Computed values

crystal & symmetry & case & functional & result \\
\hline
HfTiSi$_{3}$Ge & Cm & Mg atom occupying a Ti lattice site (Mg$_\text{Ti}$) (site 1 of 2), 1 in 4 & r2SCAN & lattice constant a 7.303 Å; lattice constant b 7.281 Å; lattice constant c 7.402 Å; mean distance from the doped site to its 10 nearest neighbours 2.749 Å; change in volume per atom 1.707 % \\
Fe$_{2}$Ni$_{3}$ & C2/m & - & PBEsol & lattice constant a 8.198 Å; lattice constant b 2.472 Å; lattice constant c 6.069 Å; density 8.917 g/cm³; mean distance to the nearest neighbour 2.448 Å; β of the conventional cell 119.4 ° \\
Ge4S2SeTe & Pm & - & rVV10 & lattice constant a 4.590 Å; lattice constant b 3.921 Å; lattice constant c 11.16 Å \\
Al$_{6}$PAs$_{4}$Sb & P3m1 & Si atom occupying an As lattice site (Si$_\text{As}$) (site 3 of 4), 1 in 16 & PBE & lattice constant a 4.071 Å; lattice constant c 20.13 Å; mean distance from the doped site to its 4 nearest neighbours 2.440 Å; change in volume per atom -0.121 % \\